First-principles data

Within r2SCAN on r2SCAN+rVV10 geometries, a surface In atom (bonded to 3 P, and to Cl of the adsorbate; 0.3 Å below the adsorbate-free surface's top heavy atom) beside the adsorbed product of the step MoO2Cl2 → MoO2Cl* + Cl* on clean (110)-oriented InP surface (θ = 0.68 nm⁻²) (remark: the product may have lower forms) is found to have a Bader charge of In (ground state) of 1.08 e and a Bader charge of In (with the core hole, counting its charge) of 1.27 e.